Calculated properties

## SnGeSTe (R3m), -2.4% biaxial strain in the (0001) plane
PBEsol results
ε⊥ (normal to the (0001) plane): 2.748 %

## monoclinic Si₃Ge₃N₈ (Pm), under +3% shear between [100] and [010]
HSE06@PBE results
calculated minimum direct band gap: 4.652 eV

## SnO2, sheet
PBEsol results
average nearest-neighbor distance: 2.103 Å
out-of-plane distance between the outermost atoms: 2.015 Å
a-axis lattice constant: 3.197 Å
average distance from the O site to its 3 nearest neighbors: 2.103 Å

## rhombohedral TiNbCo₄ (R-3m), under +0.75% shear between [1-100] and [0001]
r²SCAN results
average nearest-neighbor distance: 2.439 Å
d_min(Nb–first shell): 2.690 Å
d_max from Nb to its first coordination shell: 2.950 Å

## orthorhombic La₃Si₂N₃O₄ (Immm)
mBJ results
calculated energy gap: 2.18 eV

## K4Cl3Br (Pmmm), -1.2% biaxial strain in the (010) plane
LAK results
remark: doubtful
orientationally averaged effective hole mass (harmonic average): 0.985 m_e

## WAsBr, free-standing 2D crystal, both in-plane lattice constants changed by -1%
rev-vdW-DF2 results
electronic DOS in a window of about ±0.2 eV centered on the Fermi energy: 0.259 states/eV per atom
energy difference ΔE with respect to the unstrained lattice: 2.113 meV/atom
avg. in-plane σ2D (tension > 0): -1.171 N/m

## GaAlAsSb (P3m1)
PBE results
VRH shear modulus G: 31.07 GPa
modulus of elasticity (Hill average): 77.60 GPa
stiffness matrix element C11: 94.50 GPa
stiffness matrix element C12: 33.37 GPa
stiffness matrix element C13: 23.09 GPa
stiffness matrix element C33: 116.1 GPa

## orthorhombic PtMn₂ (Immm)
LDA results
remark: not the ground state; doubtful
volume per atom: 11.7 A^3/atom

## rhombohedral Sc₂GaAlO₆ (R3)
r2SCANh results
calculated minimum direct band gap: 6.015 eV

## hexagonal CuO (P6₃mc)
rev-vdW-DF2 results
density ρ: 5.830 g cm⁻³
average nearest-neighbor distance: 1.916 Å
a-axis lattice constant: 3.118 Å
unit cell dimension c: 5.383 Å
shortest interatomic distance involving Cu: 1.916 Å
observed: CuO (monoclinic, C2/c): density = 6.4 g/cm³ (298 K)

## tetragonal In₂NAs (P-4m2), constrained to the In₂NP lattice
PBEsol results
VRH shear modulus G: 22.37 GPa
modulus of elasticity (Hill average): 62.71 GPa
stiffness matrix element C11: 142.1 GPa
stiffness matrix element C12: 87.31 GPa
stiffness matrix element C13: 94.35 GPa
stiffness matrix element C33: 121.7 GPa